First-principles data

## Li3FeHP2O8 (P-1)
r2SCANh results
electronic band gap (r2SCANh hybrid meta-GGA): 3.13 eV
offset of the lowest direct bandgap above the fundamental bandgap with the r2SCANh hybrid functional: 0.02 eV

## Ni7SnB16O32 (C2)
r2SCANh results
electronic band gap (r2SCANh hybrid meta-GGA): 1.64 eV